Task: estimate the WC result for Zn₃AsBrCl₂ [Pm].
Answer: harmonic average of the effective mass of holes over crystal directions 0.283 m_e and energy relative to the composition-weighted average of Zn₃AsCl₃ and Zn₃AsBr₃ in their Pm forms 7.220 meV/atom

Q: What does BLYP give for CaC2N2SeS [P-1]?
A: The harmonic average of the effective mass of holes over crystal directions is 3.550 m_e.